DFT results

LDA predicts that Ta4NiAl11 in C222 (+1% biaxial strain in the (001) plane) has an average DOS within approximately ±0.4 eV of the Fermi level of 0.383 states/eV per atom, an elastic strain energy of 3.325 meV/atom and a mean in-plane normal stress in the tension-positive convention of 3.541 GPa.
GGA-PBEsol gives Ti5Mo2C3N4 in Imm2, no. 44 (-3% equibiaxial strain in (100)) (remark: doubtful: the average over energy may be far from the value at the Fermi level itself, and can even change the other way) an average DOS within approximately ±0.4 eV of the Fermi level of 0.378 states/eV per atom.